Calculated properties

According to r2SCAN-D4//ωB97X-D3(BJ), gaseous Ga(O)Me (name: methyloxogallium) (remark: not checked against measurements) has a first vertical ionization energy of 9.55 eV, an IP_ad of 9.26 eV, an EA_adiab of 0.61 eV and a vertical detachment energy (VDE) of the anion of 1.48 eV.
At the r2SCAN+rVV10 level, the band of the antisymmetric Si-H stretch of SiH3 bonded to Ge (4 modes per cell) at the reacting site after the step Si2H6(g) → SiH3* + SiH3* (at the two atoms of one dimer (bare Ge and bare Ge)) on H/Ge(001)-(2×1) (fully covered apart from the reacting sites) (cell covering 2.6 square nanometres) (remark: the product may have lower forms) shows an intensity-weighted ⟨ν̃_harm⟩ of 2213 1/cm, an anharmonic wavenumber estimated from a Morse potential of 2135 1/cm and an ω_harm (D in place of H) of 1599 1/cm.
At the ωB97M-V//ωB97X-D3(BJ) level, the reactant-side complex (MoO2Br2 + Si(OSiH3)3 → MoO2Br + SiBr(OSiH3)3, gas phase) (doublet; second reactant: a molecular model of an E′ centre, which is a threefold Si with an unpaired electron; surface modeled: silica) (remark: not checked against measurements) shows a ΔH(298 K) relative to separated reactants of -31.1 kJ/mol.
According to rev-vdW-DF2//r2SCAN+rVV10, the etch step (*N)3Si(NH2) + HF(g) + HF(g) → (*N)2SiF(NH2) + *NH + HF(g) (HF breaking the Si-N back bond, with a second HF as the proton's relay) on amorphous Si3N4 with 4.3 NH2 and 4.3 NH per nm² (initial d(Si–N) = 1.73, 1.73, 1.79, 1.79 Å at one Si site, 1.16 nm² supercell) (remark: r2SCAN+rVV10 missed its lab check on barriers; a higher saddle may lie on the way; its edge-sharing tetrahedra may be unusually reactive; one patch of a glass that a learned potential made; one site of one small amorphous model; the saddle may be that of another motion; the surface is metastable, as it has a lower form) has an E(TS) − E(adsorbed state) of 0.71 eV, an E_TS relative to the separated reactants of -1.00 eV, an activation energy of the reverse reaction, measured from the adsorbed products of 1.56 eV and an overall barrier height with desorption, max(E_j − E_i) for state j after state i of 0.77 eV.